Computed values

- SrCa4Ni5B5N5 (P4/n): r2SCAN+rVV10 total magnetic moment per atom 0.00 Bohr magnetons per atom
- tetragonal BiAlRu$_3$Ti$_3$ (I-4m2): r²SCAN shear modulus 29 GPa, elastic modulus 76 GPa
- Wadsley–Roth Nb$_9$O$_{25}$P (I-4): r²SCAN theoretical density 4.48 g/cm^3, energy relative to competing phases -8 meV/atom, cohesive energy (E$_{coh}$) 6.64 eV per atom
- cubic ordered Ga$_{0.875}$Al$_{0.125}$As(1 1 0) slab (F-43m): r2SCAN+rVV10 surface energy γ 0.88 J m-2
- monoclinic Sn$_4$CdNb$_6$Hf$_4$C$_8$ (P2/m): r²SCAN total magnetic moment per atom 0.00 Bohr magnetons per atom
- Sr2PdSe (I41/amd): r²SCAN incompressibility 40 GPa
- tetragonal AuNi$_6$Ge (P4/mmm): r²SCAN cell volume per atom 11.7 Å^3/atom
- Sr3Pd4H11 (Fmm2): r²SCAN incompressibility 76 GPa
- β-Ca$_2$SiO$_4$, Cu$_\text{i}$: the study of a defect (r2SCAN, against HSE06's band edges) defect formation enthalpy at mid-gap E$_F$ under the growth conditions most favourable to the defect 3.07 eV, mid-gap formation enthalpy ΔH$_f$ of the Cu interstitial (Δμ_Cu = 0 relative to the element) 3.07 eV
- oldhamite (CaS): r²SCAN shear modulus 43 GPa, elastic modulus 105 GPa
- Na2PtSe2 (Cmc21): QSGW calculated band-gap energy 2.61 eV
- PbSc$_2$C MAX phase: r²SCAN theoretical density 6.83 g/cm^3, energy relative to competing phases -70 meV/atom, cohesive energy (E$_{coh}$) 5.37 eV per atom, density of states at the Fermi level 0.51 per eV per atom